First-principles data

r2SCAN gives the (101) surface plane of Cu1 Hf1 Zr1 in No. 129 a workfunction of 3.80 eV.
r2SCAN gives Pd3SnO8 in Pmn21 a formation enthalpy of -0.79 eV/atom.
a learned potential, harmonic, on a structure that the potential relaxed and DFT didn't gives Ga1 In1 Pb2 in No. 13 a wavenumber of the lowest-lying q = 0 optical phonon computed with an ML potential (negative for an unstable mode) of -6 1/cm, a highest zone-centre mode wavenumber from an ML force field neglecting LO/TO splitting of 185 1/cm, a lowest phonon frequency at cell-doubling wavevectors from a machine-learning potential (negative if imaginary) of -7 1/cm and a highest phonon frequency from a machine-learned interatomic potential of 187 1/cm.
r2SCAN+rVV10 predicts that In4 Se3 Te7 in No. 10 has an atomic volume of 32.7 A^3/atom.